First-principles data

1. γ2′-AuCd, (111) top surface, current in that plane and perpendicular to [1-10], single crystal with fully diffuse surfaces: r2SCAN + a Boltzmann size-effect model (remark: not checked against measurements; its bulk resistivity comes from a calculation that missed its lab check) ρ(295 K) of a square wire, w = h = 5 nm 25.4 μΩ-cm, ρ(295 K) of a square wire, w = h = 10 nm 17.0 μΩ-cm, ρ(295 K) of a square wire, w = h = 20 nm 12.5 μΩ-cm
2. RhSi [No. 62], (001) top surface, current along [010], single crystal with fully diffuse surfaces: r2SCAN + a Boltzmann size-effect model (remark: not checked against measurements; its bulk resistivity comes from a calculation that missed its lab check) ρ(295 K) of a square wire, w = h = 5 nm 39.5 μΩ-cm, ρ(295 K) of a square wire, w = h = 10 nm 31.2 μΩ-cm, ρ(295 K) of a square wire, w = h = 20 nm 27.3 μΩ-cm
3. half-Heusler MgCuSn, (001) top surface, current in that plane and perpendicular to [110], single crystal with fully diffuse surfaces: r2SCAN + a Boltzmann size-effect model (remark: not checked against measurements; its bulk resistivity comes from a calculation that missed its lab check) ρ(295 K) of a square wire, w = h = 5 nm 28.3 μΩ-cm, ρ(295 K) of a square wire, w = h = 10 nm 16.8 μΩ-cm, ρ(295 K) of a square wire, w = h = 20 nm 11.1 μΩ-cm
4. Ca2MgPt2 [No. 71], (111) top surface, current along [1-10], single crystal with fully diffuse surfaces: r2SCAN + a Boltzmann size-effect model (remark: not checked against measurements; its bulk resistivity comes from a calculation that missed its lab check) ρ(295 K) of a square wire, w = h = 5 nm 32.9 μΩ-cm, ρ(295 K) of a square wire, w = h = 10 nm 20.8 μΩ-cm, ρ(295 K) of a square wire, w = h = 20 nm 14.5 μΩ-cm
5. osbornite (TiN), (001) top surface, current along [110], single crystal with fully diffuse surfaces: r2SCAN + a Boltzmann size-effect model (remark: not checked against measurements; its bulk resistivity comes from a calculation that missed its lab check) ρ(295 K) of a square wire, w = h = 5 nm 28.3 μΩ-cm, ρ(295 K) of a square wire, w = h = 10 nm 21.9 μΩ-cm, ρ(295 K) of a square wire, w = h = 20 nm 19.0 μΩ-cm
6. AlB2-type VB2 [No. 191], (0001) top surface, current in that plane and perpendicular to [11-20], single crystal with fully diffuse surfaces: r2SCAN + a Boltzmann size-effect model (remark: not checked against measurements; its bulk resistivity comes from a calculation that missed its lab check) ρ(295 K) of a square wire, w = h = 5 nm 26.1 μΩ-cm, ρ(295 K) of a square wire, w = h = 10 nm 17.4 μΩ-cm, ρ(295 K) of a square wire, w = h = 20 nm 12.9 μΩ-cm
7. D022 Al3Hf, averaged over orientations, single crystal with fully diffuse surfaces, D022 structure: r2SCAN + a Boltzmann size-effect model (remark: not checked against measurements; its bulk resistivity comes from a calculation that missed its lab check) ρ(295 K) of a square wire, w = h = 5 nm 38.6 μΩ-cm, ρ(295 K) of a square wire, w = h = 10 nm 23.9 μΩ-cm, ρ(295 K) of a square wire, w = h = 20 nm 16.4 μΩ-cm, ρ(295 K) of a square wire, w = h = 50 nm 12.0 μΩ-cm
8. B2 PdCu [No. 221], (111) top surface, current along [10-1], single crystal with fully diffuse surfaces: r2SCAN + a Boltzmann size-effect model (remark: not checked against measurements; its bulk resistivity comes from a calculation that missed its lab check) ρ(295 K) of a square wire, w = h = 5 nm 26.4 μΩ-cm, ρ(295 K) of a square wire, w = h = 10 nm 15.1 μΩ-cm, ρ(295 K) of a square wire, w = h = 20 nm 9.37 μΩ-cm
9. Au3Cd [Pm-3m], averaged over orientations, single crystal with fully diffuse surfaces: r2SCAN + a Boltzmann size-effect model (remark: not checked against measurements; its bulk resistivity comes from a calculation that missed its lab check) ρ(295 K) of a square wire, w = h = 5 nm 23.5 μΩ-cm, ρ(295 K) of a square wire, w = h = 10 nm 14.8 μΩ-cm, ρ(295 K) of a square wire, w = h = 20 nm 10.4 μΩ-cm, ρ(295 K) of a square wire, w = h = 50 nm 7.75 μΩ-cm
10. ZrCo2Si2 [No. 139], (001) top surface, current along [100], single crystal with fully diffuse surfaces: r2SCAN + a Boltzmann size-effect model (remark: not checked against measurements; its bulk resistivity comes from a calculation that missed its lab check) ρ(295 K) of a square wire, w = h = 5 nm 52.5 μΩ-cm, ρ(295 K) of a square wire, w = h = 10 nm 35.4 μΩ-cm, ρ(295 K) of a square wire, w = h = 20 nm 26.1 μΩ-cm
11. beta′-AgZn, (001) top surface, current in that plane and perpendicular to [100], single crystal with fully diffuse surfaces: r2SCAN + a Boltzmann size-effect model (remark: not checked against measurements; its bulk resistivity comes from a calculation that missed its lab check) ρ(295 K) of a square wire, w = h = 5 nm 19.3 μΩ-cm, ρ(295 K) of a square wire, w = h = 10 nm 12.4 μΩ-cm, ρ(295 K) of a square wire, w = h = 20 nm 8.92 μΩ-cm
12. L21 Ni2ScAl, (110) top surface, current along [1-10], single crystal with fully diffuse surfaces: r2SCAN + a Boltzmann size-effect model (remark: not checked against measurements; its bulk resistivity comes from a calculation that missed its lab check) ρ(295 K) of a square wire, w = h = 5 nm 35.1 μΩ-cm, ρ(295 K) of a square wire, w = h = 10 nm 23.7 μΩ-cm, ρ(295 K) of a square wire, w = h = 20 nm 18.2 μΩ-cm